Compound; Case; Theory; Remark; Result
CHCHCHC adsorbed on Si-terminated Mo3Si(110); -; rev-vdW-DF2; -; "Bader charge on the adsorbate (net) -2.12 e; adsorbate-induced work function change, one adsorbate per 1.35 nm² -0.27 eV; highest harmonic vibrational frequency of the adsorbate 3030 cm^-1"
CHNH adsorbed on the Si/Ti termination of Ti₅Si₃(0001); -; rev-vdW-DF2; the program warned about an electronic state; "Bader charge on the adsorbate (net) -1.53 e; adsorbate-induced work function change, one adsorbate per 1.44 nm² -0.37 eV; highest harmonic vibrational frequency of the adsorbate 3273 cm^-1"
tBuCOOH adsorbed on bare TiN(100); adsorbed without dissociation, 0.86/nm²; r2SCAN+rVV10; at best metastable, as a reacted form is lower in r2SCAN+rVV10; "Bader charge on the adsorbate (net, positive for electron loss) -0.44 e; ΔΦ -0.02 eV"
SiMe3F adsorbed on bare C54-TiSi2(001); adsorbed without dissociation, 0.64/nm²; r2SCAN+rVV10; "the thin slab distorts; the surface is metastable, as it has a lower form; at best metastable, as a reacted form is lower in r2SCAN+rVV10"; "Bader charge on the adsorbate (net, positive for electron loss) -0.04 e; ΔΦ -0.69 eV"
HfCl₄/Si(111):F, with each top-layer Si bonded to a single F; adsorbed without dissociation, 0.87/nm²; r2SCAN+rVV10; "an idealized termination; at best metastable, as a reacted form is lower in r2SCAN+rVV10"; "Bader charge on the adsorbate (net, positive for electron loss) 0.04 e; shift in the local vacuum level above the surface upon adsorption 0.15 eV"
Ti(CH3NCH2)(N(CH3)2)2Cp adsorbed on Si-terminated TiSi(210) (axes b < c < a); -; rev-vdW-DF2; some starts fell apart, so it may be short-lived; "Bader charge on the adsorbate (net) -0.45 e; adsorbate-induced work function change, one adsorbate per 1.95 nm² -1.05 eV; highest harmonic vibrational frequency of the adsorbate 3152 cm^-1"
Mo(CH2CHCH2)Cp(CO) adsorbed on Mo(110); -; rev-vdW-DF2; some starts fell apart, so it may be short-lived; "Bader charge on the adsorbate (net) -1.64 e; adsorbate-induced work function change, one adsorbate per 1.75 nm² -0.76 eV; highest harmonic vibrational frequency of the adsorbate 3152 cm^-1"
CHCHCHCHCHCHO adsorbed on Rh(111); -; rev-vdW-DF2; -; "Bader charge on the adsorbate (net) -0.69 e; adsorbate-induced work function change, one adsorbate per 1.01 nm² -0.92 eV; highest harmonic vibrational frequency of the adsorbate 3054 cm^-1"
NH₃(ads) on surface-fluorinated wurtzite-structure ZnO(101̄0) with 11.9 F per 100 Å²; adsorbed without dissociation, 0.75/nm²; r2SCAN+rVV10; "the surface is metastable, as it has a lower form; a bond of the surface opens"; "Bader charge on the adsorbate (net, positive for electron loss) 0.17 e; shift in the local vacuum level above the surface upon adsorption -1.22 eV"
Ru(C2H4)Cp(CO)2 adsorbed on Ru(10-11); -; rev-vdW-DF2; "a ligand is bound by another atom than usual; some starts fell apart, so it may be short-lived"; "Bader charge on the adsorbate (net) -1.01 e; adsorbate-induced work function change, one adsorbate per 1.59 nm² -0.34 eV; highest harmonic vibrational frequency of the adsorbate 3123 cm^-1"
EtOH adsorbed on hydroxylated monoclinic HfO2(-111), with 2.3 terminal OH and 2.3 bridging OH per nm²; adsorbed without dissociation, 0.76/nm²; r2SCAN+rVV10; -; "Bader charge on the adsorbate (net, positive for electron loss) 0.01 e; shift in the local vacuum level above the surface upon adsorption -0.39 eV"
Cl₂ on unpassivated InP(110); adsorbed without dissociation, 0.68/nm²; r2SCAN+rVV10; at best metastable, as a reacted form is lower in r2SCAN+rVV10; "Bader charge on the adsorbate (net, positive for electron loss) -0.38 e; shift in the local vacuum level above the surface upon adsorption 0.40 eV"
SiH₃SiH₂ adsorbed on Si-terminated t-WSi₂(112); -; rev-vdW-DF2; -; "Bader charge on the adsorbate (net) 0.03 e; adsorbate-induced work function change, one adsorbate per 1.24 nm² -0.03 eV; highest harmonic vibrational frequency of the adsorbate 2147 cm^-1"
H* on EtCp-precovered Ir(111) (1.2 EtCp/nm²); surface cell area 1.61 nm²; rev-vdW-DF2; -; "Bader charge on the adsorbate (net) -0.14 e; Δφ on adsorption -0.02 eV; highest harmonic vibrational frequency of the adsorbate 1127 cm^-1"
OH on the Al/Ni-terminated (110) surface of NiAl at an initial O coverage of 10.7 atoms nm⁻²; surface cell area 0.94 nm²; rev-vdW-DF2; "the surface itself rearranges; an adsorbed state may be short-lived"; "Bader charge on the adsorbate (net) -0.88 e; Δφ on adsorption -0.76 eV; highest harmonic vibrational frequency of the adsorbate 3625 cm^-1"
CoCp(CO)2 adsorbed on bare AlN(10-10); adsorbed without dissociation, 1.08/nm²; r2SCAN+rVV10; -; "Bader charge on the adsorbate (net, positive for electron loss) -0.63 e; shift in the local vacuum level above the surface upon adsorption -0.64 eV"
Co(cyclo[CCHCHCHCH])Cp adsorbed on Co/Si-terminated CoSi(100); -; rev-vdW-DF2; -; "Bader charge on the adsorbate (net) -1.09 e; adsorbate-induced work function change, one adsorbate per 1.56 nm² -0.78 eV; highest harmonic vibrational frequency of the adsorbate 3152 cm^-1"
Mo(NH2)Cp adsorbed on Mo/N-terminated β-Mo2N(001); -; rev-vdW-DF2; -; "Bader charge on the adsorbate (net) -0.23 e; adsorbate-induced work function change, one adsorbate per 1.08 nm² -0.66 eV; highest harmonic vibrational frequency of the adsorbate 3392 cm^-1"
adsorbed SiClN(C(CH₃)(NCH₃))(CH₃) on the Si-terminated NiSi₂(111) surface; -; rev-vdW-DF2; -; "Bader charge on the adsorbate (net) -0.23 e; adsorbate-induced work function change, one adsorbate per 1.15 nm² -1.26 eV; highest harmonic vibrational frequency of the adsorbate 3070 cm^-1"
EtI adsorbed on bare θ-TaN(0001), ending in Ta; adsorbed without dissociation, 1.12/nm²; r2SCAN+rVV10; "the surface is metastable, as it has a lower form; at best metastable, as a reacted form is lower in r2SCAN+rVV10"; "Bader charge on the adsorbate (net, positive for electron loss) -0.28 e; ΔΦ -1.13 eV"
1,3-dimethylimidazol-2-ylidene adsorbed on amorphous SiO2 with 4.1 Si-CH3 per nm²; adsorbed without dissociation, 0.69/nm²; r2SCAN+rVV10; one small patch, and a learned potential made the glass; "Bader charge on the adsorbate (net, positive for electron loss) 0.08 e; shift in the local vacuum level above the surface upon adsorption -0.72 eV"
InMe3 adsorbed on fluorinated bixbyite In2O3(111), with 10.1 F per nm²; adsorbed without dissociation, 0.56/nm²; r2SCAN+rVV10; "partly dissociated, with a bond stretched by over 18%; the gap nearly closes, so it's sensitive to the cell and method; one of several forms of this termination; at best metastable, as a reacted form is lower in r2SCAN+rVV10"; "Bader charge on the adsorbate (net, positive for electron loss) 0.85 e; shift in the local vacuum level above the surface upon adsorption -1.37 eV; size of the Hirshfeld-partitioned spin moment on the adsorbed species 0.98 Bohr magnetons"
CH₂ adsorbed on the CH₃-precovered Al-terminated RuAl(100) surface (5.6 CH₃/nm²); surface cell area 1.07 nm²; rev-vdW-DF2; -; "Bader charge on the adsorbate (net) -1.32 e; Δφ on adsorption 0.17 eV; highest harmonic vibrational frequency of the adsorbate 3020 cm^-1"
CH₃CCH₂ adsorbed on the (110) facet of Al₃Ti with Al as the terminating layer; -; rev-vdW-DF2; -; "Bader charge on the adsorbate (net) -0.98 e; adsorbate-induced work function change, one adsorbate per 1.4 nm² -0.25 eV; highest harmonic vibrational frequency of the adsorbate 3046 cm^-1"